Computed values

[PBEsol] IrAl (CsCl prototype), Σ5 (310)[001] symmetric tilt GB, Zr on Ir site, 1 solute atom per 0.85 nm² (remark: not checked against measurements): segregation energy from a substitutional site in bulk IrAl (negative if bound) (most stable site) = -2.71 eV